DFT results

[optB88-vdW//r2SCAN+rVV10] bare Ru(0001) surface, reaction [C8H17S]* + HfCp(NMe2)3 → NMe2* + [C8H17S]Hf(C5H5)(NMe2)2 (HfCp(NMe2)3 = (cyclopentadienyl)tris(dimethylamido)hafnium) at a full inhibitor layer of 1-octanethiol (bound by OctSH → C8H17S* + ½ H2; 5.7 per nm²), less one molecule per cell,, surface cell area 1.57 nm² (remark: not checked against measurements; from a constrained structure, not a true saddle; the reference layer relaxed to a lower form): ETS relative to the separated reactants = 5.19 eV, transition-state energy relative to the adsorbed state = 6.00 eV